Formula & Symmetry & System & Functional & Remark & Result & measured \\
\hline
TiCo5 & Cmmm & - & BEEF-vdW & doubtful & net magnetization 0.96 Bohr magnetons per atom & - \\
CaFe2SiP & I4mm & neutral Ca vacancy, 25-atom cell & MS1 & - & spin polarization near the Fermi level -3.94 %; highest spin magnetic moment among all atomic sites 1.370 μB & - \\
molybdenum dioxide (MoO$_2$) & - & (110) film, thickness ≈ 10 Å, Se substituted for the outermost O & rev-vdW-DF2 & - & WF 4.93 eV & - \\
PtNi$_4$CuAl$_6$ & P4mm, no. 99 & neutral point defect $\mathrm{V_{Al}}$ (next to 6 Al, 2 Cu and 6 Ni), 24 atoms per supercell & r2SCAN & - & D(E) averaged from about 0.4 eV below to about 0.4 eV above E$_F$ 0.423 states/eV per atom & - \\
Mg2SeS & Fmm2 & - & PET-MAD-S 1.6 (machine-learned potential) & - & average volume per atom 30.8 Å3/atom & - \\
MgZn$_2$O$_3$ & P$\bar{3}$m1, no. 164 & (11$\bar{2}$0) surface plane, 9.0 Å slab & HSE06 & - & average nearest-neighbor distance 2.028 angstrom; vertical distance between the film's topmost and bottommost nuclei 7.453 angstrom; minimum interatomic distance 1.980 angstrom & - \\
PtNi$_6$Ge & P$\bar{6}$m2, no. 187 & neutral point defect $\mathrm{N_{i}}$, 24 atoms per supercell & r2SCAN & - & D(E) averaged from about 0.4 eV below to about 0.4 eV above E$_F$ 1.008 states/eV per atom; spin polarization near the Fermi level -39.95 %; highest spin magnetic moment among all atomic sites 0.524 μB & - \\
V$_4$Rh$_4$Co & I4/mmm, no. 139 & - & r2SCAN & - & cell length a 8.039 angstrom; unit-cell parameter c 3.647 angstrom; density ρ 9.501 g/cc; average nearest-neighbor distance 2.572 angstrom; minimum interatomic distance 2.570 angstrom & - \\
wadsleyite-type zinc silicate & - & point defect $\mathrm{Co_{Si}}$, 1 out of 4 & HSE06 & doubtful & calculated width of the largest electronic gap close to E$_F$ 1.648 eV & undoped Zn2SiO4 (willemite, R-3): band gap 5.4 eV \\
Cs$_2$LiAlCl$_6$ & P$\bar{3}$m1, no. 164 & point defect $\mathrm{Sn_{Al}}$, dopant: Sn, 16.7% & BLYP & - & M$_{tot}$ per cell 1 μB; highest spin magnetic moment among all atomic sites 0.296 μB & - \\
HfZr2Se3Te3 & Cm & sheet, 1 layer & PET-MAD-S 1.6 (machine-learned potential) & doubtful: it includes the strain energy of another functional's geometry & formation energy -1.29 eV atom⁻¹ & - \\
germanium monosulfide (GeS) & P2$_1$/m, no. 11 & point defect $\mathrm{Pb_{Ge}}$, dopant: Pb, 4.17% & r²SCAN+rVV10 & - & cell length a 4.340 angstrom; unit-cell edge length b 3.664 angstrom; unit-cell parameter c 5.650 angstrom; average bond length at the dopant site (3 nearest neighbors) 2.799 angstrom; ΔV/V (per-atom volumes) 1.433 % & - \\